monoclinic HfO2, Ag(Hf) defect, spin magnetic moments of 0 and 1 μB in charge states +1 and 0, respectively by DD-r2SCAN (remark: one charge is never the lowest (negative U); the carrier changes its orbital on the way; one vibration describes it poorly; from an extrapolated curve; such barriers missed their lab check, and real ones can be far lower) => classical capture barrier from the configuration-coordinate curves (electron capture at charge +1) 0.21 eV